Computed values

Q: What does r2SCAN give for tetragonal Ca2 H2 Te1 (I4/mmm)?
A: The volume is 18.9 Å^3/atom.

Task: estimate the r²SCAN+rVV10 result for Ba2SnTe3 (C2/c).
Answer: volume 40.2 Å^3/atom